Computed values

Sc₃Ru₂Ni (space group P4/mmm), Ni-site Zn, 1 of 4 replaced by DFT (r2SCAN) -> unit-cell parameter a 3.221 angstrom, c-axis lattice parameter 9.423 angstrom, average bond length at the dopant site (14 nearest neighbors) 2.969 angstrom, ΔV/V (per-atom volumes) 1.489 %
ε-Fe2N-type W₂C(112̄0) surface, 5.2 Å thick film by r2SCAN+SOC -> vacuum work function 4.0 eV [measured: W2C (phase not stated): work function = 4.58 eV (Richardson constant 190 A/cm2K2)]
D019 Fe₃Ge (space group P6₃/mmc), Fe-site Ni, with 16.7% nickel by DFT (r2SCAN) -> unit-cell parameter a 5.147 angstrom, c-axis lattice parameter 4.188 angstrom, average bond length at the dopant site (12 nearest neighbors) 2.577 angstrom, ΔV/V (per-atom volumes) -1.407 %
BaAgSbSe₃(010) surface (space group P2₁/m), 10.6 Å thick film by hybrid DFT (HSE06) -> electron affinity χ 3.3 eV
Ir₄Al(001) surface (space group I4/m), 9.6 Å thick film by r2SCAN+SOC -> surface energy 2.9 J/m2
Nb₃Si₂ (space group P4/mbm), Nb-site Ir (6-fold site), with 16.7% iridium by TASK (remark: doubtful: the average over energy may be far from the value at the Fermi level itself, and can even change the other way) -> electronic density of states near the Fermi level (within about 0.4 eV) 0.545 states/eV per atom
Mn₅Si₃ (space group P6₃/mcm) by PBEsol+DMFT -> largest paramagnetic-state d-shell local moment at long times 0.953 μB, largest instantaneous d-shell magnetic moment 2.159 μB
KBa₃Nb₄O₁₂ (space group P4/mmm), O-site N (site 3 of 3), 1 of 24 replaced by DFT (PBEsol) -> electronic density of states near the Fermi level (within about 0.4 eV) 0.201 states/eV per atom